Task: estimate the transition-state theory on rev-vdW-DF2//r2SCAN+rVV10 result for the reaction O-H* + HfCl4 → O-HfCl3* + HCl at a full inhibitor layer of acetylacetone (enol) (bound by Hacac + OH* → C5H7O2* + H2O; 3.0 per nm²) on hydroxylated m-ZrO₂(1̄11) with 4.5 bridging OH/nm² (1.33 nm² surface unit cell, gas-phase pressure of 10 Pa) (remark: not checked against measurements; from a constrained structure, not a true saddle; with estimated vibrations).
Answer: log10 of the net turnover frequency in s⁻¹ at 150 °C, neglecting competing reactions -7.1, log10 of the net turnover frequency in s⁻¹ at 250 °C, neglecting competing reactions -5.8 and log10 of the net turnover frequency in s⁻¹ at 350 °C, neglecting competing reactions -4.9